First-principles data

monoclinic ZrO$_2$, interstitial oxygen next to a silicon dopant on a zirconium site, charge +1, spin 1/2, about C1 symmetry, nucleus: O with 1 Si at 1.78 Å and 2 Zr at 2.10 to 2.22 Å, 2.3 Å from the atom with the most spin by r²SCAN on HSE06 geometries (remark: in a test radical the isotropic part was over 25% off the all-electron value) => isotropic ¹⁷O hyperfine coupling a -19.2 MHz, axial ¹⁷O hyperfine coupling b (A∥ = a + 2b) -17.0 MHz
a-In–Ga–Zn–O with cation ratio In:Ga:Zn = 2:3:1, Ga atom (bonded to 4 O; 2.77 Å from the defect) at an O vacancy (charge +2; the missing O was bonded to 3 In; nearest metals In at 2.2 Å, In at 2.4 Å, In at 2.7 Å, Ga at 2.8 Å and Zn at 3.3 Å) by LAK on r²SCAN geometries (remark: such values missed their lab check; a learned potential made the glass) => quadrupole coupling C_Q of ⁷¹Ga 11.5 MHz
O_i near the a-HfO$_2$/a-InGaZnO$_4$ interface, 3.2 Å into the amorphous HfO2 from interface 2, bonded to 1 Hf + 1 O at charge +2, bonded to 1 Ga + 2 In + 1 Zn at charge -2 by HSE (remark: one site in one model; the defect moves or rebonds away from this site; its depth differs with its charge) => net spin moment (charge state -1) 1 μB, length of the O atom's shortest bond, to Hf (charge state -1) 2.011 Å, intrinsic atomic orbital (IAO) charge of the O atom (charge state -1) -0.84 e, largest Hirshfeld spin of one atom, on O (charge state -1) 0.50 μB
ZnInGaO4 (R3m), ordered model by HSE => on-site force constant of Ga (softest direction) 17.0 eV/Å², on-site force constant of Ga (intermediate direction) 20.2 eV/Å², on-site force constant of Ga (stiffest direction) 20.2 eV/Å²
wurtzite GaN, tin dopant on a gallium site next to a manganese dopant on a gallium site, M$_{tot}$ = 4 μ_B at q = +1, M$_{tot}$ = 5 μ_B at q = 0 by HISS (remark: such values missed their lab check) => emission width at 0 K (electron capture at charge +1) 0.54 eV, emission width at 0 K (hole capture at charge 0) 0.44 eV
gaseous TeCl(OtBu), name: (tert-butoxo)chlorotellurium by binary-encounter-Bethe (BEB) theory on G0W0 levels//ωB97X-D3(BJ) (remark: not checked against measurements) => electron-impact ionization rate coefficient (Maxwellian electrons, kT = 2 eV) 8e-16 m³/s, electron-impact ionization rate coefficient (Maxwellian electrons, kT = 3 eV) 5.5e-15 m³/s, electron-impact ionization rate coefficient (Maxwellian electrons, kT = 5 eV) 3.3e-14 m³/s, electron-impact ionization rate coefficient (Maxwellian electrons, kT = 10 eV) 1.6e-13 m³/s
the gas-phase ligand exchange Sb(N(CH3)2)3 + Si2H6 → SbH(N(CH3)2)2 + CH3N(CH3)SiH2SiH3 by ωB97X-D3(BJ) => Sb-H distance (new bond in the first product) 1.71 Å, Sb-H Mayer bond order (new bond in the first product) 0.96, Hirshfeld charge on the Sb in the first product 0.37 e, Si-N distance (new bond in the second product) 1.72 Å, Si-N Mayer bond order (new bond in the second product) 1.12, Hirshfeld charge on the Si at the reaction site in the second product 0.26 e
wet-etch step in which aqueous HF$_2$⁻ breaks the Si-H bond of the silicon model cluster Si(SiH$_3$)$_3$-H, 6 additional explicit water molecules, 1 M etchant, associative mechanism by ωB97M-V/SMD//B3LYP-D4 (remark: this method missed its lab check) => Gibbs energy barrier at 25 °C (largest rise from the reactants or any minimum reached first) 104.4 kJ/mol, log10 of the Eyring rate per bond in s⁻¹ (25 °C, 1 mol/L of etchant) -5.5, log10 of the second-order Eyring rate constant per bond in L mol⁻¹ s⁻¹ (25 °C, dilute limit) -5.5
monoclinic HfO2 (P21/c), W on Hf's site next to interstitial H, net spin 1 μB at charge 0 and 2 μB at charge -1 by r²SCAN (remark: the host also self-traps holes; from an extrapolated curve; such barriers missed their lab check, and real ones can be far lower) => classical capture barrier from the configuration-coordinate curves (hole capture at charge -1) 2.07 eV, Marcus capture barrier (hole capture at charge -1) 1.65 eV
clean tantalum (110) surface, ordered monolayer of the amine C6H7N (R-NH2 → RNH2*, R = phenyl), coverage 3.72 molecules nm⁻², 2 per surface cell by r²SCAN+rVV10 on rev-vdW-DF2 geometries (remark: not checked against measurements; a ring has leant over, and binds through its carbons) => reaction energy per molecule (from the uncoated surface and the gas, negative if favourable) -2.02 eV
amorphous GeSe2, reaction Ge-Se + H2 → Ge-H + H-Se of one molecule with one Ge-Se bond, at one 2.38 Å bond picked as typical, with the attacked Ge bonded to 4 Se, and the leaving Se to 2 Ge at an angle of 80° to the bond, with the molecule beside it, before it reacts by r²SCAN+rVV10 (remark: a learned potential made the glass) => distance from the attacked Ge to the leaving Se 2.38 Å, distance from the attacked Ge to the molecule's attacking H 4.14 Å, distance from the molecule's attacking H to the transferred H 0.75 Å, distance from the leaving Se to the transferred H 3.62 Å
alpha-quartz SiO$_2$, interstitial oxygen next to a zirconium dopant on a silicon site, charge +1, spin 1/2, about C1 symmetry, nucleus: O with 1 O at 1.31 Å and 1 Si at 1.71 Å, 1.31 Å from the atom with the most spin by HSE => principal ¹⁷O hyperfine value (smallest in size) 23.2 MHz, principal ¹⁷O hyperfine value (middle in size) 27.1 MHz, principal ¹⁷O hyperfine value (largest in size) -154 MHz, core-polarization part of the isotropic ¹⁷O hyperfine coupling 47.4 MHz
W$_2$C (P$\bar{3}$1m, no. 162), zirconium diffusion by exchange with a vacancy, substitutional on the W site, paired with a W vacancy, chemical potentials limited by the elemental phases or spontaneous vacancy formation, competing compounds neglected by optB86b-vdW on r²SCAN geometries (remark: the same calculation in r2SCAN missed its lab check; diffusion in real samples may be far faster) => activation energy of diffusion with equilibrium vacancies (W-rich) 4.69 eV, activation energy of diffusion with equilibrium vacancies (C-rich) 4.61 eV
a-In-Zn-O (cation ratio In:Zn = 1:2), O atom (neighbours Zn at 2.04 Å (which has 4 O), In at 2.11 Å (5 O), In at 2.19 Å (5 O), In at 2.33 Å (6 O)), sample 2, generated by quenching, no defect introduced, smeared by 1 eV, energy axis anchored to the peak position measured for ZnO by r²SCAN with a full core hole (remark: such values missed their lab check; a learned potential made the glass) => onset of the O K-edge absorption (where the cross-section reaches 0.25 Mb) 531.60 eV, centroid of the O K-edge absorption (over 528 to 548 eV) 538.15 eV, peak energy of the O K-edge absorption (1st of 2 peaks) 533.3 eV, peak energy of the O K-edge absorption (2nd of 2 peaks) 537.6 eV
polar o-Hf$_{0.5}$Zr$_{0.5}$O$_2$ co-doped on the cation sublattice with La (3.12%) and P (3.12%), zero external stress, random alloy modelled by one Hf$_{15}$Zr$_{15}$LaPO$_{64}$ SQS by r²SCAN+rVV10 => density 8.003 g/cm³, effective polar phonon frequency 297 cm-1
non-crystalline GeS$_2$, reaction Ge-S + HBr → Ge-Br + H-S of one molecule with one Ge-S bond, transition state for one 2.35 Å Ge–S bond chosen for a low TS energy, attacked Ge bonded to 2 S, leaving S bonded to 2 Ge with a bond angle of 83° by r²SCAN+rVV10 (remark: a learned potential made the glass) => Bader charge of the attacked Ge 0.89 e, Bader charge of the leaving S -0.78 e, Bader charge of the molecule's Br -0.16 e, Bader charge of the transferred H 0.20 e
intact Hf–O bond close to the HfO$_2$/GaN(0001) interface, 1.4 Å into the amorphous HfO2 from interface 1, the Ga face, (0001), of GaN against HfO2, total charge 0, reaction: among the atoms of Hf-O + H2, a step that breaks H-H and forms O-H, Hf-H and Hf-H by HSE (remark: one path at one site in one model; a more direct path may be much lower; not checked against measurements) => energy of the transition state relative to the neutral site alone and H2 in the gas 2.20 eV
a shorted capacitor of polar (Pca21) HfO2 (001) between Ti-ended TiN(111) electrodes, 8 cation planes thick, rock-salt TiN strained to fit the film, abrupt single-domain model, polarization counted from cubic fluorite, with 1/2 O removed and 1/2 F added for each outermost cation at its top interface, polarized away from the top interface by r²SCAN+rVV10 (remark: not checked against measurements; includes any change in the interface's reconstruction) => energy change from the stoichiometric interface (relative to O2 and F2 at 0 K, uncorrected) 0.90 eV per O replaced
one Br atom on free-standing monolayer H-phase MoS$_2$ with a single S → O substitution in the upper S layer by rev-vdW-DF2 on r²SCAN+rVV10 geometries (remark: r2SCAN+rVV10 missed the one such barrier measured; bonds of the sheet break open; new bonds form within the sheet; partly strain, at r2SCAN+rVV10's lattice constant) => energy relative to the free atom (at the transition state for passing through) 7.31 eV, energy relative to ½ Br2 (at the transition state for passing through) 8.54 eV, energy relative to an adatom on the pristine sheet (at the transition state for passing through) 8.14 eV
elementary step N$_2$H$_4$* → NH$_2$NH* + H* on Cl-covered Mo(110) with 5.3 preadsorbed Cl atoms per nm², 1.12 nm² surface supercell by harmonic transition-state theory on rev-vdW-DF2 (remark: this method missed its lab check on clean surfaces' barriers; the layer rearranges into a higher form than its reference, and a lower one may exist) => log10 of the forward rate constant in s⁻¹ (200 °C) 7.7, log10 of the forward rate constant in s⁻¹ (300 °C) 8.7, log10 of the forward rate constant in s⁻¹ (400 °C) 9.3, log10 of the backward rate constant in s⁻¹ (300 °C, per site at unit coverages) 0.0
V2AlC (P63/mmc), Ga migration by the vacancy mechanism, on Al's site, paired with a vacancy of Al by optB86b-vdW on r²SCAN geometries (remark: not checked against measurements) => solute-vacancy binding energy (positive if they attract) 0.06 eV
splitting of surface-bound PO into adsorbed oxygen and phosphorus atoms on Rh(100) by harmonic transition-state theory on r²SCAN+rVV10//rev-vdW-DF2 (remark: the same calculation in rev-vdW-DF2 missed its lab check on barriers) => log10 of the forward rate constant in s⁻¹ (200 °C) -4.3, log10 of the forward rate constant in s⁻¹ (300 °C) -1.4, log10 of the forward rate constant in s⁻¹ (400 °C) 0.7, log10 of the backward rate constant in s⁻¹ (300 °C, per site at unit coverages) -2.1
bare β-Si3N4(0001), surface Si atom (bonded to 3 N, and to O of the adsorbate; 0.3 Å below the adsorbate-free surface's top heavy atom; Si-N 1.69 to 1.78 Å, Si-adsorbate O 1.68 Å) beside intact adsorbed Mo(CO)6, coverage 0.67 per nm² by r²SCAN on r²SCAN+rVV10 geometries (remark: the surface is metastable, as it has a lower form; at best metastable, as a reacted form is lower) => Bader charge of Si (ground state) 3.07 e, Bader charge of Si (with the core hole, counting its charge) 2.99 e
O_i near the a-HfO$_2$/a-SiO$_2$ interface, d = 5.0 Å into a-SiO$_2$ (interface 1), coordination 1 O + 1 Si for charge 0 and 2 Si for charge -2 by HSE (remark: one site in one model) => net spin moment (charge state 0) 0.00 μB, length of the O atom's shortest bond, to O (charge state 0) 1.447 Å, intrinsic atomic orbital (IAO) charge of the O atom (charge state 0) -0.49 e
a-Ga-Zn-O (cation ratio Ga:Zn = 1:2), O atom (bonded to 1 Ga and 3 Zn; 3.19 Å from the defect) at an O vacancy holding one H (charge +1; as H on metal; the missing O was bonded to 4 Zn; nearest metals Zn at 1.7 Å, Zn at 2.0 Å, Zn at 2.2 Å, Zn at 2.7 Å and Zn at 3.2 Å) by r²SCAN (remark: not checked against measurements; a learned potential made the glass; without the cell's charged background, about 0.2 eV higher per unit of positive charge; with the core hole its sign may differ) => initial-state O 1s binding-energy shift (relative to its element's mean in the defect-free film) 0.27 eV, initial-state O 1s binding-energy shift (relative to the same atom without the defect) 0.08 eV
wet-etch step in which aqueous OH⁻ breaks the Si-H bond of the silicon model cluster SiH(SiH$_3$)(OH)-H, 3 additional explicit water molecules, 1 M etchant, associative mechanism by PBE0-D3(BJ)/SMD//B3LYP-D4 (remark: this method missed its lab check) => Gibbs energy barrier at 25 °C (largest rise from the reactants or any minimum reached first) 53.6 kJ/mol, log10 of the Eyring rate per bond in s⁻¹ (25 °C, 1 mol/L of etchant) 3.4
MFM capacitor at V = 0 (film: Pca21 HfO$_2$ (001), both electrodes: W (110)), 8 cation planes thick, bcc W strained to fit the film, abrupt single-domain model, polarization counted from cubic fluorite, with 1/2 O removed and 1/2 N added for each outermost cation at its top interface, polarized away from the top interface by r²SCAN+rVV10 (remark: not checked against measurements) => shift of the top interface's electron barrier from the stoichiometric interface's -0.08 eV
the reaction AlClI3* → AlI3* + Cl* on Al-terminated D023-ZrAl3(110) by rev-vdW-DF2 (remark: this method missed its lab check; an earlier saddle may be higher) => activation barrier from the adsorbed reactant 0.63 eV
clean (110) InP, reaction Sb(CH3)3(g) → Sb(CH3)2* + CH3* (dissociative adsorption; Sb(CH3)2 goes to the P atom and CH3 to the In atom) at two bonded surface atoms (bare In and bare P), 1.47 nm² surface cell by transition-state theory on r²SCAN+rVV10 (remark: this method missed its lab check on barriers; a higher saddle may lie on the way) => log10 of the rate of crossing the barrier in s⁻¹ (from the gas at 1 Torr, per free site, 400 °C) -5.8, log10 of the rate of crossing the barrier in s⁻¹ (from the gas at 1 Torr, per free site, 550 °C) -4.6, log10 of the rate of crossing the barrier in s⁻¹ (from the gas at 1 Torr, per free site, 700 °C) -3.7, log10 of the rate constant of crossing the barrier in s⁻¹ (from the adsorbed state, 400 °C) -2.1, log10 of the rate constant of crossing the barrier in s⁻¹ (from the adsorbed state, 550 °C) 0.5, log10 of the rate constant of crossing the barrier in s⁻¹ (from the adsorbed state, 700 °C) 2.3
a-In-Ga-O (cation ratio In:Ga = 1:1), O atom (bonded to 2 In and 2 Ga; 3.35 Å from the defect) at an O vacancy holding one H (charge -1; as H on metal; the missing O was bonded to 2 In and 2 Ga; nearest metals Ga at 2.3 Å, In at 2.3 Å, Ga at 2.5 Å, In at 2.7 Å and Ga at 2.8 Å) by r²SCAN (remark: not checked against measurements; a learned potential made the glass; it may ionize in a larger cell; metals trap two of the electrons, and in HSE06 such forms are almost never as stable as charge +1; without the cell's charged background, about 0.2 eV higher per unit of positive charge; with the core hole its sign may differ) => initial-state O 1s binding-energy shift (relative to its element's mean in the defect-free film) 0.54 eV, initial-state O 1s binding-energy shift (relative to the same atom without the defect) 0.09 eV
Al(Me-amd)(C$_2$H$_5$)$_2$(a) → Al(C$_2$H$_5$)$_2$(a) + Me-amd(a) over RuAl(110) with Al/Ru termination, Me-amd: N,N'-dimethylacetamidinate by harmonic transition-state theory on rev-vdW-DF2 (remark: this method missed its lab check on barriers) => log10 of the forward rate constant in s⁻¹ (200 °C) 10.5, log10 of the forward rate constant in s⁻¹ (300 °C) 11.0, log10 of the forward rate constant in s⁻¹ (400 °C) 11.3, log10 of the backward rate constant in s⁻¹ (300 °C, per site at unit coverages) 8.8, log10 of the reaction probability per collision from the gas (300 °C) 0.0
RhF$_6$* dissociation to RhF$_5$* and F* on the Al/Rh-terminated RhAl(110) surface with 15.8 preadsorbed Rh atoms per nm², 1.01 nm² surface supercell by harmonic transition-state theory on rev-vdW-DF2 (remark: this method missed its lab check on clean surfaces' barriers; the surface itself rearranges; the program warned about an electronic state; may be too fast, as any rise to the separated fragments isn't counted) => log10 of the forward rate constant in s⁻¹ (200 °C) 9.6, log10 of the forward rate constant in s⁻¹ (300 °C) 10.1, log10 of the forward rate constant in s⁻¹ (400 °C) 10.5